Calculated properties

compound; symmetry; case; theory; remark; result
1T-hafnium disulphide; P-3m1, #164; Ru substituting for Hf; r2SCAN+rVV10; -; "Bader charge of the Ru atom in charge state +1 1.08 e; Bader charge of the Ru atom in charge state 0 1.00 e; Bader charge of the Ru atom in charge state -1 0.85 e; Bader charge of the Ru atom in charge state -2 0.66 e"
wurtzite cadmium selenide; P63mc, #186; Ru substituting for Cd; r2SCAN+rVV10; -; "Bader charge of the Ru atom in charge state +2 0.59 e; Bader charge of the Ru atom in charge state +1 0.58 e"
cubic cadmium sulphide; F-43m, #216; Ru substituting for Cd; r²SCAN; this charge state isn't settled; Bader charge of the Ru atom in charge state 0 0.82 e